BaScAu2Ga2 (P-3m1) | WC | mean atomic volume 22.7 Å^3/atom
LiMgPtSb (F-43m) | TM | mean atomic volume 16.6 Å^3/atom